With HSE06, we obtain for SnZn4Te5 (P3m1) (remark: doubtful: it includes the strain energy of another functional's geometry) a formation energy from the elements of -0.47 eV per atom.